Computed values

Within HSE06 on r²SCAN geometries, an O atom (bonded to 1 In and 2 Ga at 1.85 to 2.10 Å) in reduced-density amorphous InGaZnO4 (ρ = 4.75 g cm⁻³) (non-defective cell, melt-quench realization 1) (remark: such values missed their lab check; a learned potential made the glass) is found to have a ¹⁷O QCC (C_Q) of 6.29 MHz.